Calculated properties

Formula & System & Method & Remark & Bader charge of Mo (ground state) [e] & Bader charge of Mo (with the core hole, counting its charge) [e] & Range of the initial-state Mo 3d5/2 shifts over the like atoms (highest less lowest) [eV] \\
\hline
Mo(110) (clean surface) & surface Mo atom (bonded to H and 10 Mo, and to Si of the adsorbate; level with the adsorbate-free surface's top heavy atom; one of 2 alike) beside reacted SiH2(NEt2)2 (split into C8H21N2Si (on Mo) and H (on Mo)), coverage 0.65 × 10¹⁴ cm⁻² & r2SCAN on r2SCAN+rVV10 geometries & other products may be lower & 0.13 & -0.36 & 0.11 \\